* methylated amorphous SiO2 with 2.8 × 10¹⁴ Si-CH3/cm² and 1.4 × 10¹⁴ OH/cm² (SiOCH model), reaction O-[C3H9Si]* + Si2Cl6 → O-Si(SiCl3)Cl2* + [C3H9Si]Cl at a full inhibitor layer of (dimethylamino)trimethylsilane (bound by SiMe3(NMe2) + H* → SiC3H9* + C2H7N; 0.7 per nm²), 1.45 nm² supercell: r2SCAN+rVV10 (remark: not checked against measurements; an unconfirmed saddle; one patch of a glass that a learned potential made; the slab may have a lower form) transition-state level, with the zero of energy at the separated reactants 1.95 eV, energy barrier with respect to the adsorbed state 2.45 eV